- C: diamond with 1 N, 2 Si and 1 H added, and 4 C removed, in charge state −1, structure b7c036: r²SCAN E − E_start -0.65 eV
- LuMoRu₂(110) surface in No. 225: r2SCAN+rVV10 WF 4.10 eV
- NaGe₂N₃ in No. 36: an optimally tuned hybrid (PBE-based, with a spin-orbit correction) excess of the minimum direct energy gap over E_g as predicted by the optimally tuned hybrid 0.13 eV
- ScInTe₂ in No. 164: r2SCAN+rVV10 mass density 5.61 g/cc, energy relative to competing phases 50 meV per atom, cohesion energy 3.93 eV/atom, total density of states (TDOS) at E_F 0.13 per eV per atom